First-principles data

crystal; symmetry; functional; modulus of rigidity (G) [GPa]; Young's modulus [GPa]; Poisson's ratio; density ρ [g cm⁻³]; modulus of hydrostatic compression [GPa]; universal anisotropy factor AU; measured
Cu3SnO4; Cm, #8; r²SCAN; 24.4; 65.8; 0.35; 6.13; 56.6; 3.5; -
BaCaLaSbO6; P-1; r²SCAN; 47.1; 126; 0.34; 5.82; 127; 0.86; -
MgIr4ZnGa2; P4/mmm, #123; r²SCAN; 110; 284; 0.29; 15; 225; 0.06; -
WNiPt2; Pmmm; r²SCAN; 134; 348; 0.30; 18.6; 291; 0.72; -
Mg(H2SO4)2(HSO4)2; P2_1/c, #14; r2SCAN+rVV10; 16.6; 40.5; 0.22; 2.41; 20.3; 1.8; -
NiRuPt2; Pmmm; r²SCAN; 114; 295; 0.30; 16.5; 239; 0.50; -
Co2PdAl3; P4/mmm, #123; r²SCAN; 98.3; 248; 0.26; 6.81; 174; 0.50; -
Sr2Zn3O5; Immm; r²SCAN; 58.0; 150; 0.30; 5.80; 119; 0.81; -
CeNiAl; P-62m, #189; r²SCAN; 42.4; 111; 0.31; 6.84; 93.3; 0.79; -
Pt3CuB; C2/m, #12; r²SCAN; 59.1; 162; 0.37; 15.8; 202; 1.0; -
beta-GaBr2; -; r2SCAN+rVV10; 4.4; 11.9; 0.35; 4.12; 13.1; 2.2; GaBr2 (phase not stated): density 3.471 g/cm³
Ba6NiAg; P-31c; r²SCAN; 6.2; 15.9; 0.27; 3.94; 11.7; 0.61; -
Y3RhPt2Zn2Sn; Amm2; r²SCAN; 34.1; 92.8; 0.36; 9.28; 111; 0.71; -
Ca5Sb2As2; Cmce; r2SCAN+rVV10; 23.7; 61.1; 0.29; 3.99; 47.8; 1.3; -
Y5IrAg4; P4/mmm, #123; r²SCAN; 30.1; 80.4; 0.33; 7.72; 80.9; 0.16; -
Ca2Rh4Ga3Ge; P-4m2, #115; r²SCAN; 30.7; 84.6; 0.38; 7.11; 117; 0.11; -
BaNi2Al; Pmmn, #59; r²SCAN; 21.7; 57.8; 0.33; 5.50; 55.6; 1.4; -
Sr(OH)Cl; P6_3mc, #186; r²SCAN; 17.5; 45.8; 0.31; 3.13; 39.6; 0.21; -
MgHfNiCu; F-43m, #216; r²SCAN; 55.3; 145; 0.31; 8.90; 126; 0.33; -
Sc2HfZrAs4; P2/m, #10; r²SCAN; 67.9; 169; 0.24; 6.78; 109; 0.84; -
CaTiAs; P4/nmm, #129; r²SCAN; 50.2; 121; 0.20; 4.27; 67.0; 0.35; -
ordered MgTe0.8Se0.2; P3m1, #156; r2SCAN+rVV10; 13.2; 35.8; 0.35; 3.71; 40.1; 0.14; -
Ti4SnBiN2; P-6m2; r²SCAN; 68.4; 177; 0.29; 7.57; 139; 0.12; -
LaPd2Ga; Pnma; r²SCAN; 30.2; 82.4; 0.36; 8.81; 98.6; 0.38; -